When the band of the symmetric C-H stretch of CH3 bonded to C (3 modes per cell) at the reacting site before the step O-SiH2(NHtBu)* + H2O → O-SiH2(OH)* + tBuNH2 (earlier: SiH2(NHtBu)2 binds at O-H and loses NHtBu as tBuNH2) on amorphous InGaZnO4 with 6.9 OH per nm² (1.2 nm² cell) is calculated with r2SCAN+rVV10 (remark: one small patch, and a learned potential made the glass), the mean length of the stretching bonds is 1.095 Å and the Cartesian force constant between the bond's two atoms (along the bond) is 29.3 eV/Å².